First-principles data

| Compound | Symmetry | Case | Method | Remark | Result | experimental value |
|---|---|---|---|---|---|---|
| Ba2SrFeO6 | I4/m, no. 87 | (100) facet, 8.8-Å-thick slab | HSE06 | doubtful: it includes the strain energy of another functional's geometry | surface formation energy 0.8 J/m^2 | - |
| Ca2RhAl3 | R-3m, no. 166 | neutral Rh vacancy, 24-atom simulation cell | HSE06 | - | D(E) averaged from about 0.4 eV below to about 0.4 eV above EF 0.404 states/eV per atom | - |
| AuGaBrI3 | P1, no. 1 | nanosheet, 1 ML | TASK | - | harmonic average of the effective mass of holes over crystal directions 1.215 m₀ | - |
| SrPt2In3 | Cmcm | (110) surface, 20.2 Å film | r2SCAN | - | WF 2.4 eV | - |
| Y3Ru2Ge4 | C2/m, no. 12 | - | PBEsol | without LO-TO splitting | highest optical phonon frequency at Γ 291 1/cm | - |
| ZrTi3N4 | I4/mmm, no. 139 | (100) facet, 6.5-Å-thick slab | r2SCAN+rVV10 | - | D(E) averaged from about 0.2 eV below to about 0.2 eV above EF 0.366 states/eV per atom | - |
| Zr3CoSi2 | Pnma, no. 62 | - | SevenNet-l3i5 (machine-learned potential) | - | ΔHf -0.8 eV per atom | - |
| Li2MgCoF6 | R3, no. 146 | Na substitutional on Li (6-fold site), 1 out of 8 | r2SCAN | - | cell length a 5.096 Å; unit cell dimension c 13.76 Å; mean distance between the dopant and its 6 nearest neighbours 2.209 Å; atomic volume change ΔΩ/Ω0 2.383 % | - |
| D022 NbPd3 | I4/mmm, no. 139 | - | r2SCAN+rVV10 | - | D(E) averaged from about 0.4 eV below to about 0.4 eV above EF 0.469 states/eV per atom | - |
| wurtzite-stannite Ag2HgSnS4 | - | vanadium substitutional on Sn, 1 out of 4 | r2SCAN+D3(BJ)-ATM | - | calculated widest band gap in the vicinity of the Fermi level 0.370 eV; calculated E_LUMO − E_HOMO 0.370 eV | undoped Ag2HgSnS4 (wurtzite-stannite, Pmn21): band gap = 1.32 eV |
| ZrTiAg | - | (101) film, about 10 Å thick, with Li for the outermost Ag | HSE06 | - | calculated band gap 0.0 eV | - |
| CdHgSTe | P3m1, no. 156 | neutral Hg vacancy (site 1 of 3), 36-atom simulation cell | r2SCAN | doubtful: the moment doesn't fit the electron count, so bands are partly filled on this k-mesh | net μ_spin per cell 0.572 Bohr magnetons; maximum local spin moment 0.051 Bohr magnetons | - |